Calculated properties

Formula & Symmetry & System & Method & Computed band gap of the junction material with spin-orbit coupling [eV] \\
\hline
MgInAsSe & P3m1, trigonal & donors: 5, acceptors: 5, bias: 0.3 & HSE06 with spin-orbit coupling, on the junction's k-mesh & 1.21 \\
Be$_2$InGa$_3$Sn$_2$As$_8$ & P2, monoclinic & - & HSE06 with spin-orbit coupling, on the junction's k-mesh & 1.00 \\
KMg$_2$BiSe & P2$_1$/c, monoclinic & donors: 10, acceptors: 10, bias: 0.3 & HSE06 with spin-orbit coupling, on the junction's k-mesh & 1.36 \\